DFT results

[PBEsol] Ca6VSO7 (F-43m, No. 216): spin polarization near the Fermi level = 98.86 %, largest atomic spin magnetic moment = 0.854 μB
[PBEsol] yttrium cobalt fluoride YCoF6 (R-3, No. 148): spin polarization near the Fermi level = -100 %, largest atomic spin magnetic moment = 3.128 μB
[PBEsol] intermetallic MnCu4Al5 (P4/mmm, No. 123), at the lattice parameters of MnCu4Zn5 (remark: doubtful): spin polarization near the Fermi level = -21.53 %, MAE per atom (> 0 for easy axis) = 0.031 meV atom⁻¹, magnetocrystalline anisotropy energy density (positive for an easy axis) = 0.404 MJ/m³
[PBEsol] intermetallic Fe3Ni (P6_3/mmc, No. 194), at 8 GPa: spin polarization near the Fermi level = 57.25 %, largest atomic spin magnetic moment = 0.878 μB
[r²SCAN] MnTiVO4 (Cm), +1.6% biaxial strain in the (010) plane: spin polarization near the Fermi level = -17.74 %, largest atomic spin magnetic moment = 4.377 μB
[r²SCAN] yttrium nickel manganese germanide Y2Ni3MnGe4 (P-4m2, No. 115), biaxial ε∥ = -2.4%, (001) plane (remark: doubtful): spin polarization near the Fermi level = 11.46 %, energy relative to the unstrained structure = 10.29 meV atom⁻¹
[PBEsol] pyrochlore Y2V2O7, at 6 GPa: spin polarization near the Fermi level = 97.38 %, largest atomic spin magnetic moment = 0.998 μB
[r²SCAN] Sr2Ti2O5 (Pmmm), on the lattice of Ba2Ti2O5 (remark: doubtful): spin polarization near the Fermi level = 60.24 %
[PBEsol] intermetallic NbMnFeGa (P-43m, No. 215), at the lattice parameters of VMnFeGa: spin polarization near the Fermi level = -45.17 %, largest atomic spin magnetic moment = 0.770 μB
[PBEsol] intermetallic Ni4Au5 (I4/mmm, No. 139) (remark: doubtful): spin polarization near the Fermi level = -49.09 %
[rev-vdW-DF2] VSnSe3Te (Cm): spin polarization near the Fermi level = 23.01 %, largest atomic spin magnetic moment = 0.790 μB
[PBEsol] In2PbFeCl6 (R-3), -1.6% uniaxial strain along [11-20]: spin polarization near the Fermi level = -100 %, largest atomic spin magnetic moment = 3.411 μB, energy relative to the unstrained structure = 0.319 meV atom⁻¹, σ_uniaxial (tensile > 0) = -0.257 GPa